With r²SCAN+rVV10, we obtain for Pd$_{2}$RhTe$_{6}$ (C2/m) a V$_{zz}$ at the Pd nucleus of 2.51 ×10²¹ V/m², an EFG asymmetry (Pd) of 0.06, a Pd quadrupolar coupling constant C$_{Q}$ (absolute value) of 40.1 MHz, a highest Pd NQR frequency of 12.0 MHz, a V$_{zz}$ at the Rh nucleus of 4.31 ×10²¹ V/m² and an EFG asymmetry (Rh) of 0.53.
With r²SCAN, we obtain for Tb4Ir7Ge6 (Im-3m) a V$_{zz}$ at the Ge nucleus of 1.51 ×10²¹ V/m², an EFG asymmetry (Ge) of 0.00, a Ge quadrupolar coupling constant C$_{Q}$ (absolute value) of 7.16 MHz and a highest Ge NQR frequency of 1.19 MHz.
Calculations on Rh2PtZn4 (I4/mmm) with r²SCAN yield a V$_{zz}$ at the Rh nucleus of 3.92 ×10²¹ V/m², an EFG asymmetry (Rh) of 0.77, a V$_{zz}$ at the Zn nucleus of 8.54 ×10²¹ V/m², an EFG asymmetry (Zn) of 0.02, a Zn quadrupolar coupling constant C$_{Q}$ (absolute value) of 25.2 MHz and a highest Zn NQR frequency of 7.56 MHz.
Calculations on ferroelectric perovskite CdTiO$_{3}$ (Pna2$_{1}$) with r²SCAN yield a V$_{zz}$ at the Cd nucleus of -5.52 ×10²¹ V/m², an EFG asymmetry (Cd) of 0.59, a V$_{zz}$ at the Ti nucleus of -0.77 ×10²¹ V/m², an EFG asymmetry (Ti) of 0.97, a Ti quadrupolar coupling constant C$_{Q}$ (absolute value) of 4.61 MHz and a highest Ti NQR frequency of 0.888 MHz.
With r²SCAN, we obtain for V2Rh3Ir3 (P-6m2) a V$_{zz}$ at the Rh nucleus of -4.10 ×10²¹ V/m² and an EFG asymmetry (Rh) of 0.20.
Calculations on ScHfNi$_{4}$ (F-43m) with r²SCAN yield a V$_{zz}$ at the Sc nucleus of 0.00 ×10²¹ V/m², a V$_{zz}$ at the Hf nucleus of 0.00 ×10²¹ V/m², a V$_{zz}$ at the Ni nucleus of -3.40 ×10²¹ V/m², an EFG asymmetry (Ni) of 0.00, a Ni quadrupolar coupling constant C$_{Q}$ (absolute value) of 13.3 MHz and a highest Ni NQR frequency of 6.66 MHz.
Calculations on FeRe2O8 (C2/m) with r²SCAN+U+rVV10 yield a V$_{zz}$ at the Fe nucleus of 18.8 ×10²¹ V/m², an EFG asymmetry (Fe) of 0.12, a V$_{zz}$ at the Re nucleus of 8.91 ×10²¹ V/m², an EFG asymmetry (Re) of 0.95, a Re quadrupolar coupling constant C$_{Q}$ (absolute value) of 418 MHz and a highest Re NQR frequency of 111 MHz.
Calculations on Ta$_{2}$TeSe$_{3}$ (P-6m2) with r²SCAN+rVV10 yield a V$_{zz}$ at the Te nucleus of -11.5 ×10²¹ V/m² and an EFG asymmetry (Te) of 0.00.